Computed values

trigonal HfSeTe in #156, two-dimensional crystal, 2 layers
functional: PBE+D3(BJ)
remark: doubtful
vacuum work function: 4.84 eV

trigonal Mg2Sb3 (11-20) surface in #164, 7.2 Å film
functional: PBE
vacuum work function: 4.46 eV

ReFe3, (0001) thin film, about 10 Å thick ({0001} on the underlying hexagonal axes), with Ru for the outermost Fe
functional: PBE
remark: doubtful
vacuum work function: 5.18 eV

Ti2CN in P4/mmm, (110) surface, 8.5 Å film
functional: PBE
vacuum work function: 3.46 eV

Re3Ni, (0001) thin film, about 9 Å thick, with Co for the outermost Ni
functional: PW91
vacuum work function: 4.92 eV

tetragonal NiFe (110) surface in #99, 5.3 Å film
functional: PBE
vacuum work function: 4.62 eV

orthorhombic MoGeSi (100) surface in #31, 8.4 Å film
functional: LDA
vacuum work function: 4.88 eV

orthorhombic MoMn (010) surface in #65, 10.6 Å film
functional: PBE
remark: doubtful
vacuum work function: 4.19 eV

Li3ZnSn in R3m, (11-20) surface, 9.1 Å film
functional: PBEsol
vacuum work function: 3.34 eV

TaSnS2Se2 in Pm, sheet, 1 layer
functional: LDA
remark: doubtful
vacuum work function: 5.54 eV

tetragonal CuO (copper monoxide) in #131, (101) slab, 12.6 Å film
functional: LDA
vacuum work function: 5.80 eV
experimental value: CuO (C2/c): work function 5.34 eV (photoemission)

orthorhombic CoAl6 (110) surface in #71, 11.3 Å film
functional: PBEsol
vacuum work function: 4.30 eV

CuAu-type MgIn (101) surface, 13.1 Å film
functional: PBE+D3(BJ)
vacuum work function: 3.78 eV

monoclinic NiAl3 (nickel trialuminide) in #12, (010) slab, 4.2 Å film
functional: PBE
vacuum work function: 4.44 eV

rhombohedral Ti3NbN4 (11-20) surface in #166, 7.4 Å film
functional: LDA
vacuum work function: 3.58 eV

monoclinic Ta6C5Si (100) surface in #12, 9.7 Å film
functional: PBE
vacuum work function: 3.91 eV